Computed values

compound  space group  system  functional  remark  result
Cu(100) with Sb in a quarter of its top layer  -  -  r²SCAN+rVV10  the added element's arrangement is assumed  work function φ 4.53 eV
ruthenium (Ru)  P63/mmc  (0001) cleavage through a layer of substitutional Li on Ru sites, 1 Li per 4 primitive in-plane unit cells (planar density 3.95 × 10¹⁴ cm⁻²), electrically neutral cell, cleaved between layers initially 2.13 Å apart, Li on the relaxed fracture surface  DFT (r2SCAN)  -  work function φ (of the face with Li) 4.42 eV
Ir  Fm-3m  (7 -1 1) surface, unreconstructed, vicinal to (100)  LDA on rescaled PBEsol geometries  not checked against measurements  work function φ 5.79 eV